With r2SCAN meta-GGA, we obtain for an O atom (bonded to 3 In; 3.23 Å from the defect) at an O vacancy holding one H (charge +1; as H on metal; the missing O was bonded to 2 In and 1 Ga; nearest metals Ga at 2.0 Å, In at 2.1 Å, In at 2.7 Å, Ga at 3.0 Å and Zn at 3.3 Å) in low-density amorphous InGaZnO4 (5.53 g/cm³) (remark: such values missed their lab check; a learned potential made the glass) a quadrupole coupling C_Q of ¹⁷O of 3.04 MHz and a field-gradient asymmetry η of 0.54.